DFT results

ordered Hf₀.₂₅Zr₀.₇₅O₂ (space group P-4m2), (001) in-plane biaxial strain of -0.75% by DFT (PBEsol) => lattice constant a 3.553 Å, lattice constant c 10.37 Å, density 7.358 g/cm³, mean distance to the nearest neighbour 2.065 Å, shortest distance from O to its first shell of neighbours 2.060 Å, longest distance from O to its first shell of neighbours 2.067 Å
Sc₂SeTe₂ (space group P-6m2) by DFT (PBE) => lattice constant a 4.362 Å, lattice constant c 9.364 Å, density 4.563 g/cm³, mean distance to the nearest neighbour 2.805 Å, shortest distance from Sc to its first shell of neighbours 2.519 Å, longest distance from Sc to its first shell of neighbours 3.044 Å
CaNi4Sn2 (space group I4/mcm) by DFT (PBE) => lattice constant a 7.688 Å, lattice constant c 7.876 Å
Ga₃NPAs (space group P3m1), (11-20) in-plane biaxial strain of +1.2% by DFT (PBE) => lattice constant a 3.768 Å, lattice constant c 9.344 Å, density 4.809 g/cm³, mean distance to the nearest neighbour 2.212 Å, shortest distance from N to its first shell of neighbours 1.984 Å, longest distance from N to its first shell of neighbours 2.292 Å